Task: estimate the r2SCAN+rVV10 result for Pd2InF8 [C2/m].
Answer: maximum spin moment within an atomic sphere 0.30 μ_B

Task: estimate the r2SCAN meta-GGA result for MnCoB2 [No. 31].
Answer: maximum spin moment within an atomic sphere 2.23 μ_B

Q: What does r2SCAN+U give for Cs3Pu2Br9 [No. 164]?
A: The maximum spin moment within an atomic sphere is 4.76 μ_B.

Task: estimate the r2SCAN meta-GGA result for ZrRu3B2 [No. 191].
Answer: maximum spin moment within an atomic sphere 0.15 μ_B